DFT results

We ran r²SCAN+rVV10 on Ti₂PdS₆ (P-1) and found that its bulk modulus is 39 GPa.

When FeLi₅Br₈ (Cmmm) is calculated with r²SCAN+U, the formation energy is -1.4 eV per atom.

When PtMg₂SrGe (I4mm) is calculated with DFT (r2SCAN), the volume is 22 Å³ per atom.

When KHgF3 (Pm-3m) is calculated with r²SCAN shifted to the HSE06 gap, the refractive index at long wavelengths is 1.58, the electronic permittivity is 2.50, the refractive index at 589 nm is 1.61, the onset of direct absorption at 1 per μm is 5.27 eV, the calculated onset above band gap is 2.99 eV and the onset of direct absorption at 10 per μm is 5.40 eV.

When GaAgTe₂ (R3m) is calculated with r²SCAN+rVV10, the states at the Fermi level is 0.18 per eV per atom.

When Rh₃Gd₅ (P6₃/mcm) is calculated with DFT (r2SCAN), the volume is 24 Å³ per atom.

When CrLiO₃F (C2/m) is calculated with DFT (r2SCAN), the electron effective mass is 3.80 electron masses.

We ran DFT (r2SCAN) on the 119Sn Mössbauer effect in SnAg₄Sr (F-43m) and found that its isomer shift against CaSnO3 or SnO2 (Sn) is 2.16 mm/s and its quadrupole splitting (Sn) is 0.00 mm/s.

We ran DFT (r2SCAN) on Y₂RaSi₂S₈ (Cc) and found that its field gradient Vzz (Ra) is 12.2 ×10²¹ V/m² and its field gradient's asymmetry (Ra) is 0.33.

When Ba₃SiO (Pm-3m) is calculated with r²SCAN+rVV10, the absorption of a small sphere in water (400 to 700 nm) is 18 μm²/μm³ and the absorption of a small sphere in water (700 to 1350 nm) is 5.6 μm²/μm³.

When RhNi (C2) is calculated with DFT (r2SCAN), the magnetic moment is 0.8 μB per atom.

We ran r²SCAN+rVV10 on C₁₂H₁₃NO₄S (P-1) and found that its volume is 9 Å³ per atom.